## CsKAuP in P21/m
DFT (r2SCAN) results
highest Gamma-point phonon wavenumber of the calculated cell: 306.4 1/cm

## AuMg$_3$Zn$_2$ in Amm2, #38
HSEsol results
computed bandgap: 0.00 eV